r2SCAN predicts that Cr1 Fe1 Mn1 Si1 (F-43m) has a real part of the dielectric constant at a wavelength of 633 nm of 28 and an Im(ε) at 633 nm of 33.
r2SCAN predicts that Au2 Ca1 Ge1 (Cmcm) has a Ca 3d projected DOS at the Fermi level (states/eV per Ca atom) of 0.29, an Au 5d projected DOS at the Fermi level (states/eV per Au atom) of 0.090, a Ge 4s projected DOS at the Fermi level (states/eV per Ge atom) of 0.039 and a Ge 4p projected DOS at the Fermi level (states/eV per Ge atom) of 0.47.
r2SCAN gives La2 Ni2 Y1 (P4/mbm) a DOS(EF) of 0.95 per eV per atom.
r2SCAN gives Zr3Tc (Immm) a real part of the dielectric constant at a wavelength of 633 nm of 5.2 and an Im(ε) at 633 nm of 23.
r2SCAN predicts that Cr1 N3 Zn2 (Cmc21) has a Zn 3d projected DOS at the Fermi level (states/eV per Zn atom) of 0.012, a Cr 3d projected DOS at the Fermi level (states/eV per Cr atom) of 0.52 and a N 2p projected DOS at the Fermi level (states/eV per N atom) of 0.12.
HSE06 gives Be2 Br8 Rb1 Y1 (R-3) a calculated energy band gap of 4.32 eV.
r2SCAN predicts that Si1 Y1 Zn1 (P63/mmc) has a calculated energy band gap of 0.00 eV.
r2SCAN with spin–orbit coupling predicts that Ag1 Br4 Ca1 Li1 (Imma) has a valence-band spin splitting Δv of 0.00 meV, a spin-splitting coefficient αVB of 0.00 eV Å, a spin-orbit-induced spin splitting in the conduction band of 0.00 meV and a CB spin-splitting coefficient α of 0.00 eV Å.
r2SCAN gives Bi1 Cu3 Se4 (I-42m) a shear elastic modulus of 16.9 GPa, an elastic modulus of 46.6 GPa, a negative ratio of transverse to axial strain of 0.38, a ρ_calc of 6.36 g cm⁻³, a K of 63.8 GPa and a Ranganathan–Ostoja-Starzewski anisotropy index of 0.42.
r2SCAN predicts that Fe8 Hf3 V1 (R3m) has a modulus of the Hf atomic spin moment with SO coupling of 0.49 μ_B, a modulus of the V atomic spin moment with SO coupling of 2.28 μ_B, a modulus of the Fe atomic spin moment with SO coupling of 2.46 μ_B and a total spin moment (SOC included) of 13.60 μB per formula unit.
r2SCAN gives Mn1 N1 Ni2 Pd1 (P4/mmm) an E_form of -0.26 eV/atom.
r2SCAN gives N6 Na3 Nb1 Np2 (P-1) a nearest-neighbour Nb–N distance of 2.04 Å, a nearest-neighbour Np–N distance of 2.10 Å and a nearest-neighbour Na–N distance of 2.52 Å.
r2SCAN predicts that Ca1 Ge3 Zn4 (P4/mmm) has a Ge–Ge nearest-neighbor distance of 2.47 Å, a nearest-neighbour Zn–Ge distance of 2.53 Å and a nearest-neighbour Ca–Ge distance of 3.29 Å.
r2SCAN predicts that Au4 In1 Y2 Zn1 (P4/mmm) has a 4d orbital population per Y atom (occupied states) of 2.4, a centroid of the occupied Y 4d PDOS (EF = 0) of -2.99 eV, a 5d orbital population per Au atom (occupied states) of 9.6, a centroid of the occupied Au 5d PDOS (EF = 0) of -4.85 eV, a 3d orbital population per Zn atom (occupied states) of 10 and a centroid of the occupied Zn 3d PDOS (EF = 0) of -7.41 eV.
r2SCAN+rVV10 predicts that Cl4 Cs1 Li1 Na2 (Cmcm) has an electron DOS effective mass of 0.43 mₑ, an effective density of states for electrons at T = 300 K of 7.1e+18 cm⁻³, an energy offset of the second conduction band from the first of 0.73 eV, an effective hole mass of 3.2 mₑ, a density-of-states mass md* for holes of 3.2 mₑ and an effective density of states in the valence band at 300 K of 1.4e+20 cm⁻³.
r2SCAN gives Er2ReC2 (Pnma) a volume of 16.0 Å³ per atom.
r2SCAN gives LaAgO2 (P63/mmc) a B/G ratio of 4.30, a compressional wave velocity of 4.67 km s⁻¹, a transverse sound velocity of 1.97 km s⁻¹, a mean sound velocity vm of 2.22 km s⁻¹, a θ_Debye of 246 K and a minimum lattice contribution to the thermal conductivity of 0.66 W/m·K.
r2SCAN+U gives Am1 Fe2 O5 Ra1 (P4/nmm) a total magnetic moment per atom of 0.11 Bohr magnetons per atom.
r2SCAN predicts that Sc3Ni4As4 (Immm) has a nearest-neighbour Ni–As distance of 2.34 Å and a nearest-neighbour Sc–As distance of 2.73 Å.
r2SCAN with spin–orbit coupling predicts that C6H16CaN14O10 (P-1) has a valence-band spin splitting Δv of 0.00 meV, a spin-splitting coefficient αVB of 0.00 eV Å, a spin-orbit-induced spin splitting in the conduction band of 0.00 meV and a CB spin-splitting coefficient α of 0.00 eV Å.
r2SCAN+rVV10 gives Ag2 Ca5 N2 (C2/m) an unscreened intraband plasma energy of 2.08 eV, a lowest principal unscreened plasma frequency of 1.82 eV, a lowest plasmon excitation energy of 10.01 eV, a total solar absorptance of an opaque surface of 56 %, a T_lum (film thickness 10 nm) of 39 % and a width of the hyperbolic region of 0.00 eV.
r2SCAN gives TmCo3B2 (P6/mmm) an EFG Vzz (Co) of 4.58 ×10²¹ V/m², a cobalt electric field gradient (EFG) asymmetry parameter of 0.52, an absolute value of the nuclear quadrupole coupling constant of cobalt of 46.5 MHz, a highest ν_NQR(Co) of 9.69 MHz, an EFG Vzz (B) of -0.26 ×10²¹ V/m² and a boron electric field gradient (EFG) asymmetry parameter of 0.04.
r2SCAN predicts that Ca2In5Ga (I4/mmm) has a bulk modulus B0 of 43 GPa.
r2SCAN gives Ga1 Pt2 Sn1 (P21/m) a ρλ figure of merit along the worst transport axis of 16.6 ×10⁻¹⁶ Ω m².